## molybdenum mononitride (space group Pnma), Cl at a vacancy trap on the N sublattice, Cl coordinated by 6 Mo and 7 N, vacancy formation energy included, Cl from HCl releasing H2, removed N referenced to elemental N
PBEsol on rescaled r2SCAN geometries results
remark: not checked against measurements; the defect's cell may have distorted, which slightly raises its energy
solution energy without ZPE correction: 5.08 eV
ΔE_sol (with r2SCAN ZPE correction): 5.10 eV